Computed values

Calculations on AlFe9Si6 (space group No. 1) (middle impurity pair) with HSE06 (remark: doubtful: the cells may differ in a second way, such as a distortion that only some of them made, so their differences needn't come from the stated change) yield a cell spin magnetic moment of 36.1 μB.
With LDA, we obtain for the Y_Mg defect in huanzalaite (MgO4W) (1 in every 4 substituted) a cell spin magnetic moment of 0.999 μB and a maximum local spin moment of 0.485 μB.
Calculations on Al substituting for Sn (site 2 of 4) in a sheet of HfSn4SSe9 (12.5% Al) with r2SCAN (remark: doubtful) yield a cell spin magnetic moment of 0.333 μB and a maximum local spin moment of 0.066 μB.
Calculations on a neutral Y vacancy (next to 6 Sb) in Y4Sb3Bi (space group Pm-3m) (32-atom cell) with AM05 (remark: doubtful) yield a cell spin magnetic moment of 0.331 μB and a maximum local spin moment of 0.015 μB.
Calculations on Hf substituting for Zn in chalcopyrite ZnSiAs2 (space group I-42d) (25% Hf) with PBEsol (remark: doubtful) yield a cell spin magnetic moment of 0.112 μB and a maximum local spin moment of 0.037 μB.
Calculations on the Se_I defect in Ac3IO4 (space group No. 123) (1 in every 4 substituted) with PBEsol yield a cell spin magnetic moment of 0.995 μB and a maximum local spin moment of 0.364 μB.
With r2SCAN, we obtain for the Br_O defect (4-fold site) in M-fergusonite LuNbO4 (1 in every 16 substituted) a cell spin magnetic moment of 1 μB and a maximum local spin moment of 0.447 μB.
Calculations on the Cu_Mg defect (site 2 of 2) in CdMg3O6Zn2 (space group No. 115) (1 in every 12 substituted) with PBEsol yield a cell spin magnetic moment of 1 μB and a maximum local spin moment of 0.584 μB.
With r2SCAN, we obtain for the Hf_V defect (site 1 of 2) in InO4V-I (1 in every 4 substituted) (remark: doubtful: it relaxed to a cell whose proportions differ from the given one's by over 8%) a cell spin magnetic moment of 1 μB and a maximum local spin moment of 0.460 μB.
With r²SCAN+rVV10, we obtain for Mn incorporated on the Y sublattice in Y3ScO6 (space group R-3) (with 8.33% manganese) a cell spin magnetic moment of 4 μB and a maximum local spin moment of 3.482 μB.
With vdW-DF-C09, we obtain for the neutral V_Sc defect (site 1 of 3) in InN8Sc4Y3 (space group No. 115) (32 atoms per supercell) (remark: doubtful: the moment doesn't fit the electron count, so bands are partly filled on this k-mesh) a cell spin magnetic moment of 0.610 μB and a maximum local spin moment of 0.077 μB.
Calculations on Zr substituting for V in GdVO4 (space group I41/amd) (25% Zr) with PBEsol yield a cell spin magnetic moment of 27 μB and a maximum local spin moment of 6.875 μB.
Calculations on the neutral V_P defect (site 1 of 2) in AsB3P2 (space group No. 156) (24 atoms per supercell) with PBEsol (remark: doubtful: the cell, or its vacuum, may be too small for this result) yield a cell spin magnetic moment of 1 μB and a maximum local spin moment of 0.128 μB.
Calculations on the Se_Br defect in Ba2BrH3 (space group No. 164) (1 in every 9 substituted) with LDA (remark: doubtful: the k-mesh, or the interpolation on it, may be too coarse) yield a cell spin magnetic moment of 0.491 μB and a maximum local spin moment of 0.021 μB.
With PBEsol, we obtain for the neutral Ga_Cr defect in CrGa6La2 (space group No. 225) (36 atoms per supercell) (remark: not the ground state; doubtful) a cell spin magnetic moment of 4.957 μB.
With PBEsol, we obtain for the Fe_Cu defect in CuNiTiW (space group No. 99) (1 in every 8 substituted) (remark: doubtful) a cell spin magnetic moment of 0.000 μB.
With r²SCAN+D3(BJ), we obtain for the Cl_Se defect (site 2 of 5) in Al4Ga4Se5Te3 (space group No. 156) (1 in every 20 substituted) (remark: doubtful: the moment doesn't fit the electron count, so bands are partly filled on this k-mesh) a cell spin magnetic moment of 0.778 μB and a maximum local spin moment of 0.053 μB.
With PBEsol, we obtain for the neutral V_Nb defect (site 3 of 3) in LiNb3O8 (space group No. 1) (36 atoms per supercell) (remark: doubtful: the moment doesn't fit the electron count, so bands are partly filled on this k-mesh) a cell spin magnetic moment of 2.346 μB and a maximum local spin moment of 0.572 μB.
Calculations on the Sb_Te defect (next to 1 Ga and 2 In) in a sheet of Ga4In2S3Te3 (16.7% Sb-doped) with vdW-DF-C09 (remark: doubtful) yield a cell spin magnetic moment of 0.294 μB and a maximum local spin moment of 0.062 μB.
With v2-sregTM, we obtain for the Pb_Y defect in AlN2Y (space group No. 33) (1 in every 8 substituted) a cell spin magnetic moment of 0.998 μB and a maximum local spin moment of 0.194 μB.
With vdW-DF-cx, we obtain for the neutral V_Ir defect (site 1 of 2) in CrIr2Rh (space group No. 119) (32 atoms per supercell) (remark: doubtful) a cell spin magnetic moment of 9.83 μB.
Calculations on the neutral N_Cl defect in ClCuH3N (space group No. 199) (48 atoms per supercell) with PBEsol yield a cell spin magnetic moment of 2 μB and a maximum local spin moment of 1.026 μB.
With r²SCAN0, we obtain for the Ba_K defect in KO8V3 (space group No. 11) (1 in every 4 substituted) a cell spin magnetic moment of 1 μB and a maximum local spin moment of 0.977 μB.
Calculations on Cl9Cs4In2Se (space group No. 8) (far configuration) with PBEsol yield a cell spin magnetic moment of 2 μB, a maximum local spin moment of 0.590 μB and a pair interaction energy (negative = attractive) of -0.396 eV.